compound, symmetry, theory, electronic mean free path ℓ at T = 300 K calculated with r²SCAN [nm]
orthorhombic Al2CoHf, No. 63, "phonons alone in r2SCAN, at 300 K", 6.5